Computed values

With LC-ωPBE-D3(BJ)/SMD//B3LYP-D4, we obtain for the aqueous cleavage of the Al-N bond of AlCl2(H2O)-NHAl(OH)2(H2O) (a cluster model of AlN) by HF2⁻ (3 further explicit waters, etchant at 1 mol/L, a path on which the metal first binds the new group) (remark: this method missed its lab check; includes the metal's uptake of water; the metal may hold too few waters; forms with a further bridge, which can be much lower, were left out) a product-complex free energy at 25 °C, referenced to the free reactants of -96.7 kJ mol⁻¹.
Calculations on the Si-O bond cleavage of Si(OH)F₂-OH by aqueous HF together with HCl (3 further explicit waters, etchant at 1 mol/L, its parts already together, associative path) with r²SCAN-D4/SMD//B3LYP-D4 (remark: this method missed its lab check) yield a product-complex free energy at 25 °C, referenced to the free reactants of 1.4 kJ mol⁻¹.
Calculations on the aqueous cleavage of the Si-O bond of Si(OCH3)2(CH2OC(O)(CH2CH2CH3))-OCH3 by acid hydrolysis with H3O⁺ (3 further explicit waters, etchant at 1 mol/L, associative path) with ωB97M-V/SMD//B3LYP-D4 (remark: this method missed its lab check; probably too high, as the hydronium must stay beside the bond) yield a product-complex free energy at 25 °C, referenced to the free reactants of 21.1 kJ mol⁻¹.
With ωB97M-V/C-PCM//B3LYP-D4, we obtain for F⁻-induced Si–Si bond scission in the silicon model cluster Si(SiH₃)(OH)₂–SiH₃ in water (2 further explicit waters, etchant at 1 mol/L, associative path) (remark: this method missed its lab check) a product-complex free energy at 25 °C, referenced to the free reactants of -93.7 kJ mol⁻¹.
Calculations on the aqueous cleavage of the Si-O bond of SiF2-O in the ring SiF2O(SiH2O)4 (a cluster model of SiO2) by H3PO4 (3 further explicit waters, etchant at 1 mol/L, associative path) with ωB97M-V/C-PCM//B3LYP-D4 (remark: this method missed its lab check) yield a product-complex free energy at 25 °C, referenced to the free reactants of 42.6 kJ mol⁻¹.
Calculations on the aqueous cleavage of the Hf-N bond of HfF3-NHHf(OH)3 (a cluster model of the oxidised surface of a nitride of Hf) by HF2⁻ (3 further explicit waters, etchant at 1 mol/L, a path on which the metal first binds the new group) with ωB97M-V/C-PCM//B3LYP-D4 (remark: this method missed its lab check; includes the metal's uptake of water; the metal may hold too few waters; forms with a further bridge, which can be much lower, were left out) yield a product-complex free energy at 25 °C, referenced to the free reactants of -397.9 kJ mol⁻¹.
Calculations on HF₂⁻-mediated Si–O bond scission in the SiO₂ model cluster Si(OSiH₃)F₂-OSiH₃ in water (1 further explicit water, etchant at 1 mol/L, associative path) with LC-ωPBE-D3(BJ)/SMD//B3LYP-D4 (remark: this method missed its lab check; with so few waters the separated reactants lie too high, so the etchant seems too reactive) yield a product-complex free energy at 25 °C, referenced to the free reactants of -2.1 kJ mol⁻¹.
Calculations on the aqueous cleavage of the Si-Ge bond of Si(OH)3-Ge(SiH3)3 (a cluster model of SiGe) by HF (3 further explicit waters, etchant at 1 mol/L, associative path) with r²SCAN-D4/SMD//B3LYP-D4 (remark: this method missed its lab check) yield a product-complex free energy at 25 °C, referenced to the free reactants of -85.6 kJ mol⁻¹.
Calculations on water attack on the SiN_x model cluster SiF₃-NHSi(OH)₃ in the aqueous phase with rupture of the Si–N bond (3 further explicit waters, in pure water, associative path) with LC-ωPBE-D3(BJ)/SMD//B3LYP-D4 (remark: this method missed its lab check) yield a product-complex free energy at 25 °C, referenced to the free reactants of -51.3 kJ mol⁻¹.
Calculations on NH₃-assisted hydrolysis of the Si–N bond in the silicon nitride cluster model Si(NH₂)(OH)₂-N(SiH₃)₂ in aqueous solution (3 further explicit waters, etchant at 1 mol/L, associative path) with PBE0-D3(BJ)/SMD//B3LYP-D4 (remark: this method missed its lab check) yield a product-complex free energy at 25 °C, referenced to the free reactants of -25.5 kJ mol⁻¹.
With DLPNO-CCSD(T)/CBS//B3LYP-D4 plus ωB97M-V/SMD solvation, we obtain for the cleavage of the Si–Si bond in the Si cluster model Si(OH)₃-SiH₂F by aqueous OH⁻ (3 further explicit waters, etchant at 1 mol/L, associative path) (remark: this method missed its lab check) a product-complex free energy at 25 °C, referenced to the free reactants of -134.1 kJ mol⁻¹.
With LC-ωPBE-D3(BJ)/SMD//B3LYP-D4, we obtain for OH⁻-mediated Si–Ge bond scission in the SiGe model cluster SiH₂(GeH₃)-GeH₃ in water (6 further explicit waters, etchant at 1 mol/L, associative path) (remark: this method missed its lab check) a product-complex free energy at 25 °C, referenced to the free reactants of -51.8 kJ mol⁻¹.
Calculations on the cleavage of the Si–Si bond in the Si cluster model SiH(SiH₃)₂-SiH₃ by aqueous OH⁻ (no further explicit waters, etchant at 1 mol/L, associative path) with LC-ωPBE-D3(BJ)/SMD//B3LYP-D4 (remark: this method missed its lab check; with so few waters the separated reactants lie too high, so the etchant seems too reactive) yield a product-complex free energy at 25 °C, referenced to the free reactants of -65.6 kJ mol⁻¹.
Calculations on the aqueous cleavage of the Si-Si bond of Si(OH)F-Si on an edge of a ten-atom cage cut from silicon and capped with H, as on a (100) face (a cluster model of silicon) by water (helped by NH3) (3 further explicit waters, etchant at 1 mol/L, associative path) with r²SCAN-D4/SMD//B3LYP-D4 (remark: this method missed its lab check) yield a product-complex free energy at 25 °C, referenced to the free reactants of -89.0 kJ mol⁻¹.
Calculations on the aqueous cleavage of the Si-O bond of Si(NH2)(OH)2-OSiH3 (a cluster model of silicon oxynitride) by H3PO4 with H3O⁺ (3 further explicit waters, etchant at 1 mol/L, its parts already together, associative path) with ωB97M-V/SMD//B3LYP-D4 (remark: this method missed its lab check) yield a product-complex free energy at 25 °C, referenced to the free reactants of 4.2 kJ mol⁻¹.
With r²SCAN-D4/SMD//B3LYP-D4, we obtain for the reaction Si(OSiH₃)(OH)₂-OH + HF + H₃PO₄ (aq, Si-O cleavage, SiO₂ cluster model) (3 further explicit waters, etchant at 1 mol/L, its parts already together, associative path) (remark: this method missed its lab check) a product-complex free energy at 25 °C, referenced to the free reactants of 0.8 kJ mol⁻¹.
Calculations on the aqueous cleavage of the Ti-O bond of Ti(OH)3-OTi(OH)3 (a cluster model of TiO2) by HF2⁻ (1 further explicit water, etchant at 1 mol/L, a path on which the metal first binds the new group) with PBE0-D3(BJ)/SMD//B3LYP-D4 (remark: this method missed its lab check; includes the metal's uptake of water; the metal may hold too few waters; with so few waters the separated reactants lie too high, so the etchant seems too reactive; forms with a further bridge, which can be much lower, were left out) yield a product-complex free energy at 25 °C, referenced to the free reactants of -16.1 kJ mol⁻¹.
With LC-ωPBE-D3(BJ)/SMD//B3LYP-D4, we obtain for the aqueous oxidation of the Si-H bond of Si(CH3)3-H (a cluster model of hydrogen-rich SiC or SiCO) by HO2⁻ (3 further explicit waters, etchant at 1 mol/L, multistep oxidation) (remark: this method missed its lab check) a product-complex free energy at 25 °C, referenced to the free reactants of -425.7 kJ mol⁻¹.
Calculations on the water-only wet step that hydrolyses the Si-O bond of SiF₃-OSi(CH₃)₃ (silylated oxide or low-k film cluster model) (3 further explicit waters, in pure water, associative path) with PBE0-D3(BJ)/SMD//B3LYP-D4 (remark: this method missed its lab check) yield a product-complex free energy at 25 °C, referenced to the free reactants of 23.9 kJ mol⁻¹.